Calculated properties

1. InGaZnO₄ quenched into the amorphous state at 270 K ps⁻¹, In atom (bonded to 4 O; to 5 O without the defect; 3.67 Å from the defect) at an O vacancy (charge +2; the missing O was bonded to 1 In and 2 Ga; nearest metals Ga at 1.6 Å, Ga at 2.1 Å, In at 2.3 Å, In at 3.3 Å and Zn at 3.6 Å): r²SCAN (remark: not checked against measurements; a learned potential made the glass; includes a lasting rearrangement of the glass; without the cell's charged background, about 0.2 eV higher per unit of positive charge; with the core hole its sign may differ) In 1s XPS binding energy shift (initial-state approximation) referenced to the mean of all In sites in the defect-free film 0.80 eV, initial-state contribution to the In 1s binding energy shift, referenced to the same atom with no defect present 0.18 eV